Calculated properties

GGA-PBEsol predicts that orthorhombic Al₃InAsP₃ (No. 25) has a volume of 22.2 Å³ per atom. r²SCAN gives cubic Ti₃Te (No. 221) a density of states within about 0.2 eV of the Fermi level of 1.228 states/eV per atom. r²SCAN gives monoclinic TiSc₅As₆(010) (No. 12) (film thickness 5.7 Å) a surface energy of 1.51 J/m². HSE predicts that tetragonal SnZr₂(100) (No. 129) (film thickness 8.1 Å) has a work function of 3.77 eV. r²SCAN gives Fe on the Cu site (6-fold site) in rhombohedral Cu₃Co₃S₈ (No. 166) (1 of 6 replaced) a density of states within about 0.4 eV of the Fermi level of 0.469 states/eV per atom, a spin polarisation near the Fermi level of -1.32 %, a net spin moment of the cell of 2.08 μB and a largest spin moment on one atom of 2.042 μB. mBEEF predicts that Cr on the Ge site in A15 V₃Ge (1 of 8 replaced) has a density of states within about 0.4 eV of the Fermi level of 1.110 states/eV per atom. rev-vdW-DF2 predicts that Al on the Ga site in monoclinic GaIn₂P₃ (No. 4) (1 of 4 replaced) has a calculated widest gap near the Fermi level of 0.814 eV and a calculated gap between filled and empty levels of 0.814 eV. SG4 gives tetragonal AgLa₃Mg₂(110) (No. 123) (film thickness 11.0 Å) a density of states within about 0.2 eV of the Fermi level of 1.139 states/eV per atom. MACE-MPA-0 (machine-learned potential) gives tetragonal Co₃Rh (No. 123) a volume of 11.9 Å³ per atom. GGA-PBEsol predicts that a neutral Pd vacancy (site 3 of 5) in tetragonal Pd₁₂NbSc₃ (No. 123) (32-atom host supercell) has a density of states within about 0.4 eV of the Fermi level of 0.411 states/eV per atom. r²SCAN gives the (11-20) surface of Fe3Ni5 (R3m) (6.2 Å film) a density of states within about 0.2 eV of the Fermi level of 0.880 states/eV per atom, a spin polarisation near the Fermi level of -66.44 % and a largest spin moment on one atom of 3.256 μB. HISS gives tetragonal MnNaRb₂F₆(100) (No. 139) (film thickness 5.9 Å) an electron affinity of 2.55 eV.